{"formula": "CsBe4P3", "sg": "P4/mmm", "xc": "DFT (LDA)", "E_f [eV per atom]": -0.41}
{"formula": "Pt3Te4Se2", "sg": "No. 146", "xc": "rVV10", "mean atomic volume [Å³ per atom]": 24.9}
{"formula": "AlPS3Se", "sg": "No. 1", "case": "-0.8% (001) biaxial strain", "xc": "PET-OMat-S+D3(BJ) (machine-learned potential)", "energy relative to the unstrained structure [meV per atom]": 0.135, "half-trace of the in-plane stress tensor (compression negative) [GPa]": -0.119}
{"formula": "Na2MgSiSe4", "sg": "No. 121", "xc": "DFT-r2SCAN", "remark": "doubtful", "electron effective mass m* [mₑ]": 0.48}
{"formula": "In2Al5As5P2", "sg": "No. 160", "xc": "PET-MAD-S 1.6 (machine-learned potential)", "incompressibility [GPa]": 67}
{"formula": "AuPd3", "sg": "I4/mmm", "case": "on the lattice of AuCu3", "xc": "DFT-HSE06", "density of states within about 0.2 eV of the Fermi energy [states/eV per atom]": 0.900, "mean magnitude of the group velocity on the Fermi surface [10⁵ m/s]": 3.752}
{"formula": "Pb2Cd2S3Te", "sg": "No. 160", "xc": "DFT-PBEsol", "E_f [eV per atom]": -0.40}
{"formula": "AlTaO4", "sg": "C2/m", "xc": "DFT-PBEsol", "remark": "without LO-TO splitting", "top zone-centre optical mode [1/cm]": 938}
{"formula": "BaLa2Ag3", "sg": "P4/mmm", "xc": "WC", "density of states within about 0.2 eV of the Fermi energy [states/eV per atom]": 0.959}
{"formula": "MoW3", "sg": "Immm", "case": "-2% biaxial strain in the (010) plane", "xc": "EAM (force field)", "energy relative to the unstrained structure [meV per atom]": 22.46, "half-trace of the in-plane stress tensor (compression negative) [GPa]": -11.76}
{"formula": "CaCuMgSi2", "sg": "I-4m2", "case": "on the lattice of CaAgMgSi2", "xc": "DFT-PBEsol", "density of states within about 0.2 eV of the Fermi energy [states/eV per atom]": 0.209}
{"formula": "K5PS", "sg": "No. 123", "xc": "SOGGA", "E_f [eV per atom]": -0.50}
{"formula": "Pb2CuS3", "sg": "No. 71", "xc": "MS-B86bl", "mean atomic volume [Å³ per atom]": 23.3}
{"formula": "Hg4S2SeTe", "sg": "No. 38", "case": "same cell size and shape as Cd4S2SeTe", "xc": "DFT-PBEsol", "computed bandgap energy [eV]": 0.00}
{"formula": "RbKO2", "sg": "C2/c", "case": "+0.75% uniaxial strain along [001]", "xc": "DFT-r2SCAN", "energy relative to the unstrained structure [meV per atom]": 0.106, "uniaxial stress σ (positive in tension) [GPa]": 0.224}
{"formula": "Sc2GaN3", "sg": "No. 47", "xc": "DFT-PBEsol", "density ρ [g/cm^3]": 5.216, "mean distance to the closest neighbouring atom [Å]": 2.181, "length of lattice vector a [Å]": 3.113, "lattice parameter b [Å]": 4.443, "lattice parameter c [Å]": 9.285, "average nearest-neighbor distance at the 6-coordinate Ga site [Å]": 2.192}
{"formula": "Ca4BiSe2I", "sg": "No. 139", "xc": "DFT-PBEsol", "computed bandgap energy [eV]": 0.95}
{"formula": "Sn3Si2Ge", "sg": "Imm2", "case": "-0.5% biaxial strain in the (001) plane", "xc": "DFT-r2SCAN", "remark": "without LO-TO splitting", "top zone-centre optical mode [1/cm]": 386}
{"formula": "ZrAg5O3", "sg": "No. 157", "xc": "PET-OMat-S (machine-learned potential)", "lowest q = 0 optical phonon frequency ν_opt (minus sign if imaginary) [1/cm]": 43.15}
{"formula": "HfZr2S3Se3", "sg": "P3m1", "xc": "HSEsol", "computed min. direct gap [eV]": 1.967}
{"formula": "Rb2MnI4", "sg": "No. 139", "xc": "PBEsol+SOC", "maximum site-projected spin moment [Bohr magnetons]": 4.282, "largest orbital moment magnitude on any atom [Bohr magnetons]": 0.029}
{"formula": "PdSbAs", "sg": "Pmn21", "xc": "r²SCAN+SOC", "mean atomic volume [Å³ per atom]": 21.3}
{"formula": "Hf3TiN3", "sg": "R3m", "xc": "DFT-r2SCAN", "remark": "without LO-TO splitting", "top zone-centre optical mode [1/cm]": 570}
{"formula": "Ba3SrO4", "sg": "Cmmm", "xc": "PBEsol+D3", "E_f [eV per atom]": -2.88}